First-principles data

WC gives Ti4MoAl3 (No. 123) (using the Ti4MoRu3 cell parameters) an electronic density of states near the Fermi level (within about 0.2 eV) of 0.889 states/eV per atom.

LDA predicts that CrCo2PdN (No. 123) (uniaxial strain ε = +2.4% along [001]) has a calculated VBM–CBM gap of 0.00 eV.

revTPSS predicts that NbCoNiAl (No. 216) (-0.5% equibiaxial strain in (001)) has a cell volume per atom of 12.9 Å3/atom.

r2SCAN predicts that Ni2GeSi (No. 11) has a length of lattice vector a of 5.232 angstrom, a lattice constant b of 3.366 angstrom, a lattice parameter c of 5.724 angstrom, a ρ_calc of 7.186 g/cm³, an average nearest-neighbour interatomic distance of 2.292 angstrom and an angle β between the conventional lattice vectors a and c of 90.05 °.

r2SCAN gives chalcopyrite AgTlTe2 (using the AgInTe2 cell parameters) a compression modulus of 45 GPa.

rev-vdW-DF2 gives TiMoReS6 (No. 8) (uniaxial strain ε = +1.2% along [100]) a calculated VBM–CBM gap of 0.00 eV.

r2SCAN predicts that YAu3B2 (P6/mmm) has an electronic density of states near the Fermi level (within about 0.2 eV) of 0.517 states/eV per atom, a Voigt–Reuss–Hill shear modulus of 47.34 GPa, a Hill-averaged Young's modulus of 129.1 GPa, a C11 of 205.8 GPa, a C12 of 126.1 GPa and a C13 of 133.5 GPa.

r2SCAN gives Y4Ag4Se3STe4 (Pm) a ΔEf of -1.28 eV per atom.

r2SCAN gives MgMnCu4Al2 (P4/mmm) (remark: not the ground state) a calculated VBM–CBM gap of 0.00 eV.

MS-PBEl gives Hf2SnO (No. 43) (under 8 GPa pressure) a cell volume per atom of 17.1 Å3/atom.

PBEsol gives CrCo2CuN (No. 123) a cell volume per atom of 10.2 Å3/atom.

MACE-MPA-0 (machine-learned potential) predicts that Sn7S2Se2Te3 (No. 166) has a cell volume per atom of 29.0 Å3/atom.

SevenNet-0 (machine-learned potential) gives Hf2CrNi (No. 123) a Voigt–Reuss–Hill shear modulus of 28.74 GPa, a Hill-averaged Young's modulus of 81.30 GPa, a C11 of 237.8 GPa, a C12 of 123.6 GPa, a C13 of 124.3 GPa and a C33 of 207.6 GPa.

LDA gives C14H12O8S4 (P-1) (at 4.5 GPa) a conduction-band effective mass of 4.24 m₀.

MS2 gives YScInN3 (Imm2) (+0.75% uniaxial strain along [001]) a conduction-band effective mass of 0.41 m₀.

PBEsol gives Hf5ZrSe8 (P1) (-0.5% uniaxial strain along [001]) a cell volume per atom of 21.2 Å3/atom.

PBEsol+DMFT gives Ba2Mo2PO5 (No. 123) a highest long-lived on-site d-electron moment in the paramagnetic (PM) phase of 0.328 μ_B, an instantaneous d-shell moment (maximum over sites) of 1.742 μ_B and a quasiparticle mass enhancement 1/Z of 1.307.

HSE06 predicts that K2CdGe (No. 63) (under 2 GPa pressure) has a calculated direct gap Eg,dir of 0.664 eV.

vdW-DF3-opt1 predicts that Sc2PSe (Pmmn) (remark: doubtful: it includes the strain energy of another functional's geometry) has a ΔEf of -1.74 eV per atom.

vdW-DF3-opt2 gives Zr3ReAl3Si2 (No. 189) an electronic density of states near the Fermi level (within about 0.2 eV) of 0.560 states/eV per atom.

PET-MAD-S 1.6 (machine-learned potential) predicts that Ti4InGeN2 (No. 187) has a lowest zone-center optical phonon frequency (negative if imaginary) of 75.95 1/cm.

BEEF-vdW predicts that BiSb5Te9 (No. 156) (remark: doubtful: the gap is so narrow that the bands may be inverted) has a mh* (harmonic average over directions) of 0.169 m₀.

PBEsol predicts that nickel disilicide (NiSi2) (No. 225) has an electronic density of states near the Fermi level (within about 0.2 eV) of 0.299 states/eV per atom and a mean carrier speed at the Fermi energy of 6.641 10⁵ m/s.

LDA predicts that Fe13Sn3 (Pm-3m) has an electronic density of states near the Fermi level (within about 0.4 eV) of 1.014 states/eV per atom, a spin polarization near the Fermi level of -16.41 % and a largest local magnetic moment (spin contribution) of 2.539 μ_B.